Computed values

Q: What does transition-state theory on r2SCAN+rVV10 (no better than guessing on published processes) give for the initial uptake of (benzene)(1,3-cyclohexadiene)ruthenium with no inhibitor on native copper oxide, modeled as Cu2O(100) with 5.6 bridging OH groups per nm², versus amorphous SiO2 with 4.1 OH groups per nm² (precursor at 10 Pa) (remark: this method missed its lab check on sticking probabilities; first steps on ideal surfaces, not a film's selectivity; one patch of a glass that a learned potential made; the limits are for a further step that takes 1 s or no time; the slab has a lower form; this approach missed its lab check on selectivity; uptake on SiO2 may be too low; uptake on oxidised Cu is rough)?
A: The lower bound on log₁₀(r_Cu,ox/r_SiO2) for oxidized Cu at 150 °C is -9.3, the lower bound on log₁₀(r_Cu,ox/r_SiO2) for oxidized Cu at 250 °C is -7.4, the lower bound on log₁₀(r_Cu,ox/r_SiO2) for oxidized Cu at 350 °C is -6.0, the upper bound on log10(rox-Cu/r_SiO2) at 150 °C is -6.7, the upper bound on log10(rox-Cu/r_SiO2) at 250 °C is -2.6 and the upper bound on log10(rox-Cu/r_SiO2) at 350 °C is 0.3.

Task: estimate the ωB97M-V//ωB97X-D3(BJ) result for gaseous BH3(thf) (name: trihydrido(tetrahydrofuran)boron) (remark: not checked against measurements; the ion is at best metastable).
Answer: vertical detachment energy of the anion (weakly bound fragments) 0.29 eV

Task: estimate the ωB97M-V//ωB97X-D3(BJ) result for gaseous InH2Br (name: bromodihydridoindium) (remark: not checked against measurements).
Answer: vertical IP 10.14 eV, adiabatic IE 9.69 eV, electron affinity (vertical) 0.43 eV, adiabatic electron affinity 1.10 eV and VDE of the anion 1.99 eV

Q: What does TASK on r2SCAN geometries give for R3m-phase InGaZnO4 doped on the In site at Hf/(Hf + In) = 11.1 at.% (1.4×10²¹ Hf atoms/cm³) (crystal with Ga and Zn in separate layers, periodic array of neutral dopants, at the undoped r2SCAN lattice, site symmetry m, no spin-orbit coupling) (remark: the same calculation in HSE06 missed its lab check; another form is close in energy, and other methods may prefer it)?
A: The EF relative to the VB edge is 3.880 eV, the absorption-edge blueshift is 1.224 eV, the m*_opt (electrons) is 0.489 m₀ and the unscreened plasma frequency is 1.96 eV.

Q: What does RPBE on r2SCAN geometries give for an extra Ru atom in amorphous Ta2N (relaxed from the largest voids, mean over sites) (remark: not checked against measurements; a learned potential made the glass; the glass settled further at some sites)?
A: The heat of solution relative to bulk Ru is 0.15 eV.

Task: estimate the HSE06 + Boltzmann transport with a constant mean free path result for tetragonal Y-Cu-Al compound YCu4Al8 (I4/mmm) (r2SCAN structure) (remark: not checked against measurements).
Answer: transverse ordinary magnetoresistance Δρ/ρ0 (three-axis mean, B × mean free path = 100 T·nm) 3.2 %, transverse ordinary magnetoresistance Δρ/ρ0 (three-axis mean, B × mean free path = 1000 T·nm) 78 %, longitudinal orbital MR (three-axis average, field × mean free path = 100 T nm) 1.4 % and longitudinal orbital MR (three-axis average, field × mean free path = 1000 T nm) 21 %

Task: estimate the r2SCAN+rVV10 result for tetragonal (P42/nmc) Hf0.5Zr0.5O2:Gd with Gd at a cation-site fraction of 6.25% and compensating V_O at an O-site fraction of 1.56% (clamped to the polar phase's (001) plane at +2% biaxial strain, in its own lowest orientation, one quasi-random Hf15Zr15Gd2O63 cell) (remark: not checked against measurements; the tetragonal cell is distorted, and is tetragonal only on average).
Answer: min(apc, bpc, cpc) 5.156 Å, middle pseudocubic lattice parameter 5.159 Å and largest pseudocubic lattice parameter 5.374 Å

Q: What does DD-PBE0 on HSE06 geometries give for P on O's site in alpha-quartz SiO2 (P3221) (charge +1, spin 1, about C1 symmetry) (remark: such values missed their lab check; the ground state is unsure; not corrected for spin contamination)?
A: The spin-spin contribution to the zero-field splitting D is 10368 MHz and the magnitude of the zero-field splitting parameter E (spin-spin contribution only) is 282 MHz.